crystal; space group; case; functional; E_rel (reference: C222 ordering, 67% unlike pairs) [meV atom⁻¹]
TiSi2O6; C222; P2 order with 33% unlike pairs; MACE-MPA-0 (machine-learned potential); 13.09